Calculated properties

Task: estimate the r2SCAN meta-GGA result for Al2GaPAs2 (Imm2).
Answer: calculated E_gap 1.79 eV

Task: estimate the DFT-LDA result for neutral antisite S on the Mo sublattice (site 1 of 4) in Mo4SSe5Te2 (P1, #1) (supercell size: 24 atoms, reference: pure elements) (remark: doubtful: it includes the strain energy of another functional's geometry).
Answer: formation energy 4.21 eV

Q: What does r2SCAN+rVV10 give for the ScSe (11-20) surface (P-6m2, #187) (12.6 Å thick)?
A: The surface energy per unit area is 1.03 J/m².

Q: What does DFT (PBEsol) give for the Y3PTe2 (10-10) surface (P-3m1, #164) (3.6 Å thick)?
A: The E_vac − EF is 4.11 eV.